Calculated properties

r2SCAN+rVV10 gives C7H6N2S (P21/m) an average QTAIM charge of C of 0.21 e, an average QTAIM charge of H of 0.21 e, an average QTAIM charge of N of -1.33 e and an average QTAIM charge of S of -0.08 e.